First-principles data

(Al, Ta) co-doped rutile TiO2 with 1 Al and 1 Ta on Ti sites in 8 formula units, lowest-energy arrangement considered, +2% biaxial epitaxial strain, (110) film, SG P1 / r2SCAN+rVV10 (remark: not checked against measurements; for one orientation of the dopants) / fractional contribution of oxygen to the valence band edge 0.99 / fraction of Ti character at the bottom of the conduction band 0.93
perovskite SrTiO3 with 1 Mg for Ti and 1 W for Ti in 4 formula units, lowest arrangement found, stress-free, space group P-1 / r2SCAN+rVV10 (remark: not checked against measurements; its symmetry isn't settled) / fractional contribution of oxygen to the valence band edge 0.96 / fraction of Ti character at the bottom of the conduction band 0.95